Computed values

CaMgZn2Al (I-4m2)
functional: r²SCAN
lowest zone-centre optic mode frequency (negative when imaginary): 107.7 cm⁻¹

LaIrZn (P-6m2, No. 187), ε_[1-100] = +0.8%, uniaxial
functional: HSEsol
average volume per atom: 21.3 Å^3/atom

ordered PbGe0.75Sn0.25 (R3m, No. 160)
functional: rev-vdW-DF2
average DOS within approximately ±0.2 eV of the Fermi level: 0.199 states/eV per atom

AgAuCuNbTe4 (P222, No. 16)
functional: r²SCAN+SOC
remark: doubtful: it includes the strain energy of another functional's geometry
ΔHf: -0.32 eV per atom